Simulation summary

Q: What does HSE give for AgUS3 in R-3?
A: The calculated band gap is 1.92 eV.

Task: estimate the rev-vdW-DF2 result for InAsS3 in Cmc21.
Answer: calculated band gap 0.95 eV

Task: estimate the r2SCAN+U result for BaCuAs2O7 in P21/c.
Answer: calculated band gap 2.67 eV

Task: estimate the HSE result for ordered Hg0.5Cd0.5Te in P-4m2.
Answer: calculated band gap 0.72 eV

Q: What does PBE0 give for RbScTi2O6 in P21/m?
A: The calculated band gap is 5.73 eV.

Q: What does r²SCAN give for In2Ga3O6N in Imm2?
A: The calculated band gap is 1.55 eV.

Task: estimate the HSE result for Sn4O7 in P21/c.
Answer: calculated band gap 1.59 eV

Task: estimate the TASK result for CaGaTiN3 in Cc.
Answer: calculated band gap 3.60 eV

Task: estimate the HSE result for InAl2Sb3 in Cc.
Answer: calculated band gap 1.62 eV

Q: What does HSE give for TiO2 in Pbcn?
A: The calculated band gap is 3.90 eV.
When TiO2 (anatase, I41/amd) is measured, the band gap is 3.15 eV.

Task: estimate the HSE result for YTe2 in C2/m.
Answer: calculated band gap 0.80 eV

Q: What does r²SCAN give for Ta6O in C2/c?
A: The calculated band gap is 0.00 eV.

Task: estimate the HSE result for TmRhTe in F-43m (remark: 4f levels left out).
Answer: calculated band gap 0.57 eV

Task: estimate the evGW0 result for YAg3Te3 in R3m.
Answer: calculated band gap 1.07 eV

Q: What does HSE give for Ti(NO3)4 in P21/c?
A: The calculated band gap is 4.69 eV.

Q: What does r²SCAN give for Sm2MnN2 in I4/mmm (remark: 4f levels left out)?
A: The calculated band gap is 0.00 eV.

Task: estimate the r2SCAN+rVV10 result for Bi3Se4 in R-3m.
Answer: calculated band gap 0.00 eV

Task: estimate the HSE result for CsZnTh2SbTe4 in I4/mcm.
Answer: calculated band gap 0.00 eV

Task: estimate the r2SCAN+U result for Cr2Ti2O7 in P-1.
Answer: calculated band gap 2.23 eV

Task: estimate the r²SCAN result for KVMoO6 in Cc.
Answer: calculated band gap 2.36 eV

Q: What does HSE give for Cs2AgSbSe4 in Fddd?
A: The calculated band gap is 1.86 eV.

Task: estimate the r²SCAN result for La2ZrTiO4N2 in P21.
Answer: calculated band gap 1.50 eV

Task: estimate the HSE result for Pr3YN4 in I-43m (remark: 4f levels left out).
Answer: calculated band gap 0.62 eV

Task: estimate the HSE result for ordered In0.125Ga0.875N in Cm.
Answer: calculated band gap 2.69 eV

Task: estimate the HSE result for Y3Au3Bi4 in P3m1.
Answer: calculated band gap 0.00 eV

Task: estimate the HSE06+D3 result for Ba3Mg2Cd4As6 in I4/mmm.
Answer: calculated band gap 0.69 eV

Q: What does HSE give for ZnInAsTe in R3m?
A: The calculated band gap is 1.02 eV.

Task: estimate the HSE result for Sr4La4Al6HfWO24 in C2/m.
Answer: calculated band gap 3.60 eV

Task: estimate the HSE result for Be2Al3BS8 in P-4.
Answer: calculated band gap 3.63 eV

Q: What does HSE06+D3 give for orthorhombic InS in Pnnm?
A: The calculated band gap is 1.76 eV.
Experimentally, InS (Pnnm) has a band gap of 2.07 eV (β, orthorhombic, indirect).

Task: estimate the HSE result for ordered IrGe0.5Si0.5P in Pm.
Answer: calculated band gap 0.43 eV

Q: What does r²SCAN give for DyCu2Si2 in I4/mmm (remark: 4f levels left out)?
A: The calculated band gap is 0.00 eV.